Simulation summary

| formula | space group | case | theory | remark | result |
|---|---|---|---|---|---|
| La2CuZnSi2 | P-6m2 | neutral Si-on-Cu antisite, 24-atom cell, from the pure elements | r2SCAN | - | ΔEf -0.95 eV |
| potassium palladium sulfide (K₂PdS₂) | Cmc2₁ | (010) surface plane, 22.9 Å thick film | HSE06 | - | calculated smallest direct gap 1.810 eV |
| strontium manganese nitride (Sr₃MnN₃) | P6₃/m | (0001) surface plane, 13.0 Å thick film | HSE06 | - | maximum spin magnetic moment on a single atom 1.771 μB |
| magnesium indium nitride (Mg₂InN) | P6₃/mmc | - | PBEsol | - | formation energy per atom -0.50 eV atom⁻¹ |
| mercury thallium sulfide (HgTl₄S₂) | P1̄ | (100) surface plane, 3.9 Å thick film | HSE06 | - | calculated energy band gap 2.01 eV |
| titanium molybdenum carbide (TiMoC) | R3m | (112̄0) surface plane, 6.0 Å thick film | PBEsol | - | vacuum work function 3.46 eV |
| silver zinc tin sulfide (Ag₂ZnSnS₄) | I4̄2m | ruthenium on the silver site (Ru_Ag), substituted fraction x = 1/10 | LDA | doubtful: the run may have ended in a false, metastable or unconverged electronic or spin state | total spin moment ms of the cell 0.007 μB; maximum spin magnetic moment on a single atom 0.002 μB |
| Li₂PbGeSe₄ | I4̄2m | neutral lead on the selenium site (Pb_Se), supercell of 32 atoms | HSE06 | - | calculated width of the largest electronic gap close to EF 0.652 eV; calculated energy separation between the highest filled and lowest empty states 0.652 eV |